Task: estimate the r2SCAN ΔSCF on r2SCAN+rVV10 geometries result for a surface O atom (bonded to H, and to O of the adsorbate; accepting an H bond from O, donating an H bond to O; 0.1 Å above the adsorbate-free surface's top heavy atom) beside reacted atomic O (turned into HO2 (with OH from the slab, on Si)) on α-quartz SiO2(0001) with a geminal silanol surface concentration of 9.7 × 10¹⁴ cm⁻² (surface concentration Γ = 0.70 nm⁻²) (remark: its lab check passed, but had no case like this; other products may be lower).
Answer: initial-state term of ΔEB(O 1s) relative to the substrate line 1.46 eV

Task: estimate the r2SCAN ΔSCF on r2SCAN+rVV10 geometries result for a surface O atom (bonded to H and Al, and to Mo of the adsorbate; donating an H bond to O; 0.5 Å above the adsorbate-free surface's top heavy atom) beside intact adsorbed MoF6 on hydroxylated α-Al2O3(0001), with 15.3 bridging OH per nm² (coverage 0.73 per nm²) (remark: its lab check passed, but had no case like this; a bond of the surface opens).
Answer: initial-state term of ΔEB(O 1s) relative to the substrate line 2.49 eV